Computed values

| crystal | symmetry | system | functional | remark | interaction energy of the pair (negative for attraction) [eV] |
|---|---|---|---|---|---|
| intermetallic Sr$_{9}$LaPd$_{4}$In$_{2}$ | P1, #1 | near configuration | PBEsol | doubtful: the reference from which the result counts may be unsound | 0.049 |
| Ga$_{9}$Al$_{6}$P$_{3}$As$_{10}$Te$_{2}$ | P1, #1 | near configuration | r2SCAN+D4 | doubtful: a label or description may not fit the structure that was computed | 0.112 |
| intermetallic LaTi$_{7}$Ni$_{4}$ | Imm2, #44 | distant dopant pair | optPBE-vdW | doubtful: it includes the strain energy of another functional's geometry | -0.310 |
| ScAg3As2O7N | Cm | far pair | optPBE-vdW | doubtful: it includes the strain energy of another functional's geometry | -0.542 |
| Cd$_{4}$P$_{7}$Te | P1, #1 | middle pair | PET-OMat-S (machine-learned potential) | - | -0.282 |
| Ru$_{7}$SSi$_{8}$ | P1, #1 | distant dopant pair | r2SCAN | - | -0.556 |
| sodium lead lithium sulfide Na$_{7}$PbLi$_{8}$S$_{8}$ | C2/m, #12 | near configuration | vdW-DF2 | doubtful: it includes the strain energy of another functional's geometry | -1.118 |
| Hf$_{15}$Te$_{10}$Br$_{2}$ | Cm, #8 | near configuration | r2SCAN | doubtful | 0.037 |
| Ta2Mo2Si2BC5 | P3m1 | far pair | HSE06 | doubtful: it includes the strain energy of another functional's geometry | 0.519 |
| Ga12Al4AsN13P2 | P3m1 | far pair | PBEsol | doubtful: the reference from which the result counts may be unsound | -1.452 |
| Na$_{6}$P$_{2}$SbSe$_{7}$ | R3m, #160 | distant dopant pair | SOGGA11 | doubtful: it includes the strain energy of another functional's geometry | -0.310 |
| Cd$_{6}$SnSi$_{5}$P$_{9}$As$_{3}$ | P1, #1 | distant dopant pair | PBEsol | - | -0.029 |
| Cs6Tl3Ti3Br16Cl2 | I4mm | far pair | r2SCAN | doubtful: the cells may be in different spin or electronic states, so their differences needn't come from the stated change | 0.163 |
| Cd$_{9}$Se$_{3}$Te$_{5}$S | P31m, #157 | near configuration | Stillinger-Weber (force field) | - | 0.103 |
| intermetallic Ti$_{16}$Cu$_{2}$Ag$_{9}$ | C2/m, #12 | distant dopant pair | HSE06 | doubtful: it includes the strain energy of another functional's geometry | 0.164 |
| intermetallic Na$_{9}$Li$_{6}$Mg | Pm$\bar{3}$m, #221 | distant dopant pair | PET-OMat-S (machine-learned potential) | doubtful: the cells may differ in a second way, such as a distortion that only some of them made, so their differences needn't come from the stated change | 0.014 |
| Mg7AgSi4 | P-1 | close pair | HSEsol | doubtful: it includes the strain energy of another functional's geometry | 0.093 |
| intermetallic Pd$_{8}$Al$_{7}$Ir | P1, #1 | distant dopant pair | r2SCAN | doubtful: the cell, or its vacuum, may be too small for this result | -0.330 |
| Ga$_{7}$SeN$_{8}$ | Cm, #8 | near configuration | LDA | doubtful: it includes the strain energy of another functional's geometry | -1.120 |
| intermetallic La$_{3}$Zn$_{8}$GaIn$_{3}$ | P1, #1 | near configuration | r2SCAN+SOC | doubtful: it includes the strain energy of another functional's geometry | 0.053 |
| As$_{14}$Be$_{2}$Te$_{19}$ | P1, #1 | distant dopant pair | r2SCAN+D3(BJ) | doubtful: the cells may differ in a second way, such as a distortion that only some of them made, so their differences needn't come from the stated change | -2.623 |
| Gd$_{6}$AsO$_{8}$ | Cm, #8 | distant dopant pair | HSE06 | doubtful: it includes the strain energy of another functional's geometry | -5.316 |
| Mg$_{2}$Cu$_{4}$Si$_{2}$S$_{2}$SbTe$_{5}$ | P1, #1 | distant dopant pair | PBEsol | - | -0.018 |
| hafnium bismuth silicide Hf$_{9}$BiSi$_{5}$ | Cmmm, #65 | near configuration | HISS | doubtful: it includes the strain energy of another functional's geometry | 0.229 |
| MgAl11N8As4 | Cm | close pair | PET-OMat-S (machine-learned potential) | - | 0.583 |
| intermetallic Ag$_{4}$Cu$_{2}$Al$_{7}$In | Cm, #8 | distant dopant pair | vdW-DF-C09 | doubtful: it includes the strain energy of another functional's geometry | -0.120 |